Simulation summary

InGa₄Al(100) surface (space group C2/m) (10.2 Å thin film) was studied in r2SCAN meta-GGA, where its work function Φ equals 4.22 eV.
A free-standing 2D crystal of GaSBr (space group Pmn2₁) (1 monolayer) was studied in DFT-LDA, where its cleavage energy E_cl equals 0.27 J/m2.
CoNiAs(010) surface (space group Pnma) (5.2 Å thin film) was studied in DFT-LDA (remark: doubtful: it includes the strain energy of another functional's geometry), where its surface energy equals 2.02 J/m2.
Within HSE06 hybrid DFT, FeBiO₄ (space group Cmmm) is found to have a largest on-site spin moment of 4.219 Bohr magnetons.